DFT results

Formula	Case	Theory	Remark	Result
P21/c ZrO2	film constrained in plane to the (011) net of the polar phase, biaxially strained by +2%, in its own energetically favored orientation	r2SCAN+rVV10	not checked against measurements	mean static k value at fixed strain 22.4; static permittivity normal to the film (at fixed strain, with its long axis at about 45° to the film's normal, its twofold axis in the film's plane and the normal within its obtuse angle) 24.0; average high-frequency dielectric constant ε∞ 5.11; lowest principal static κ at fixed strain 20.4; middle principal static relative permittivity at fixed strain 22.7; greatest principal value of the static relative permittivity tensor at zero strain change 24.1
SrSnO3 perovskite	-2% biaxial strain in the (110) film plane, Pnma symmetry, pseudocubic axes a ≤ b, one domain, cell shape and volume fixed, 0 K	r2SCAN+rVV10 with PBEsol's Born charges and ε∞	not checked against measurements	average static dielectric constant 14.2; out-of-plane ε(0) 15.9; zero-frequency relative permittivity along a 14.6; static relative permittivity along the b axis 14.6; total (ionic + electronic) dielectric constant in the c direction 13.4
polar orthorhombic (Pca21) Hf0.75Zr0.25O2 with Ga on 6.25% of the cation sites and compensating vacancies on 1.56% of the O sites	stress-free, one quasi-random Hf23Zr7Ga2O63 cell	r2SCAN	-	mean static k value at fixed strain 23.8; ε11^S (static, a = long axis) 19.9; static relative permittivity εr along the b axis at constant strain 24.9; static relative permittivity εr along the polar c-axis at constant strain 26.5
baddeleyite-type (P21/c) HfO2 with 1.56% of O sites left empty and no charge compensation of the vacancies	lattice-matched to the (111) plane of the polar phase at -2% biaxial strain, in its own lowest-energy orientation, Hf32O63 supercell	r2SCAN	not checked against measurements; the monoclinic phase is strongly distorted	mean static k value at fixed strain 20.2; clamped out-of-plane static permittivity, long axis ≈55° and twofold axis ≈55° from the film normal, normal within its acute angle 19.3; average high-frequency dielectric constant ε∞ 4.68; lowest principal static κ at fixed strain 14.6; middle principal static relative permittivity at fixed strain 19.8; greatest principal value of the static relative permittivity tensor at zero strain change 26.1
lanthanum–gallium co-doped tetragonal Hf0.5Zr0.5O2 (P42/nmc), on 6.25% and 6.25% of cation sites respectively, with 3.12% of O sites vacant as compensation	zero pressure, one Hf14Zr14La2Ga2O62 SQS	PBEsol	the same calculation in r2SCAN+rVV10 missed its lab check; the tetragonal cell is distorted, and is tetragonal only on average; the cell is held, and may deform if free	mean static k value at fixed strain 33.4; lowest principal static κ at fixed strain 25.5; middle principal static relative permittivity at fixed strain 33.5; greatest principal value of the static relative permittivity tensor at zero strain change 41.3
tetragonal (P42/nmc) HfO2 with uncompensated vacancies on 3.12% of the O sites	clamped to the polar phase's (001) plane at -2% biaxial strain, in its own lowest orientation, Hf32O62 cell	r2SCAN+rVV10	this method missed its lab check; functionals disagree widely	mean static k value at fixed strain 71.6; out-of-plane static k value at fixed strain (4-fold axis perpendicular to the film plane) 17.1; lowest principal static κ at fixed strain 17.1; middle principal static relative permittivity at fixed strain 80.9; greatest principal value of the static relative permittivity tensor at zero strain change 116.9
vacancy-compensated In-doped Pca2₁ Hf0.5Zr0.5O2, In on 18.8% of cation sites and vacancies on 4.69% of O sites	zero pressure, one Hf13Zr13In6O61 SQS	r2SCAN	the polar phase is strongly distorted; a more distorted form of the stress-free polar phase is lower	mean static k value at fixed strain 26.1; ε11^S (static, a = long axis) 23.1; static relative permittivity εr along the b axis at constant strain 26.7; static relative permittivity εr along the polar c-axis at constant strain 28.5
rutile TiO2 with 1 Ti replaced by Sn in a supercell of 8 formula units	fully strained epitaxial (101) film on SnO2, P1 phase, ideal rutile axes, monodomain, T = 0 K, fixed strain	r2SCAN+rVV10 with PBEsol's Born charges and ε∞	this method missed its lab check; for one orientation of the dopants; the cell is polar, so this may be a frozen ferroelectric's response; undoped rutile TiO2 comes out much too soft	average static dielectric constant 103; out-of-plane ε(0) 116; zero-frequency relative permittivity along a 90.2; static relative permittivity along the b axis 85.7; total (ionic + electronic) dielectric constant in the c direction 133
P42/nmc-phase ZrO2 with 3.12% Ge cation substitution and uncompensated vacancies on 3.12% of the O sites	zero pressure, one Zr31GeO62 SQS	HSE06	the same calculation in r2SCAN+rVV10 missed its lab check	mean static k value at fixed strain 46.7; lowest principal static κ at fixed strain 20.3; middle principal static relative permittivity at fixed strain 57.2; greatest principal value of the static relative permittivity tensor at zero strain change 62.5
cerium-doped tetragonal-phase ZrO2 (P42/nmc), doping level 3.12% of cation sites	zero pressure, one Zr31CeO64 SQS	LDA	the same calculation in r2SCAN+rVV10 missed its lab check	mean static k value at fixed strain 39.7; lowest principal static κ at fixed strain 20.9; middle principal static relative permittivity at fixed strain 48.8; greatest principal value of the static relative permittivity tensor at zero strain change 49.4
Ge:ZrO2, monoclinic P21/c, with Ge on 6.25% of cation sites and uncompensated V_O on 1.56% of O sites	zero pressure, one Zr30Ge2O63 SQS	HSE06	not checked against measurements	mean static k value at fixed strain 19.0; average high-frequency dielectric constant ε∞ 4.53; lowest principal static κ at fixed strain 16.7; middle principal static relative permittivity at fixed strain 19.5; greatest principal value of the static relative permittivity tensor at zero strain change 21.0
perovskite cell of 4 SrTiO3 units with 1 of its titanium atoms replaced by germanium	fully relaxed, space group P4/m, pseudocubic a ≤ b ≤ c, single-domain response at constant strain, 0 K	r2SCAN+rVV10 with PBEsol's Born charges and ε∞	this method missed its lab check; omits the quantum motion that keeps real SrTiO3 non-polar	average static dielectric constant 142; zero-frequency relative permittivity along a 159; static relative permittivity along the b axis 159; total (ionic + electronic) dielectric constant in the c direction 109